At the r2SCAN on HSE06 geometries level, S on Si's site next to a vacancy of Si in diamond cubic Si in Fd-3m (charge -1, spin 1/2, about Cs symmetry, nucleus: Si with 3 Si at 2.36 to 2.43 Å, with the most spin, mean of 2 alike) (remark: sensitive to the k-mesh; rough, as it's sensitive to the k-mesh; the isotropic part lacks core polarization) shows a ²⁹Si a_iso of -505 MHz and a b(²⁹Si) (A∥ = a + 2b) of -19.5 MHz.